- free-standing (001) slab of tetragonal (P42/nmc) HfO2 with 8 cation layers, 2 oxygen per 25 Å² of each face exchanged for 2 fluorine apiece, indices for lattice parameters 3.6, 3.6 and 5.2 Å: r2SCAN+rVV10 (remark: not checked against measurements; it may have no barrier to the lower form; only metastable) average bond length of μ3-F in the interior of the film 2.23 Å, mean Bader charge of F bound to 3 cations inside the film -0.80 e
- a free-standing (001) film of 8 cation layers cut from tetragonal (P42/nmc) Hf0.5Zr0.5O2, indexed on a 3.6 × 3.6 × 5.2 Å cell, Hf and Zr in alternate planes, with 2 × (O replaced by 2 F) on each face per 26 Å² cell: r2SCAN+rVV10 (remark: not checked against measurements; it may have no barrier to the lower form; only metastable) average bond length of μ3-F in the interior of the film 2.25 Å, mean Bader charge of F bound to 3 cations inside the film -0.80 e